Calculated properties

According to DFT-LDA, Zn2OCl2 [#70] (uniaxial [001] strain of +1.5%, laterally clamped) has an average electron effective mass of 0.30 mₑ.
At the GGA-PBEsol level, K2LiAg3V2O8 [#81] (under biaxial strain of -2% in the (001) plane) shows an average electron effective mass of 0.82 mₑ.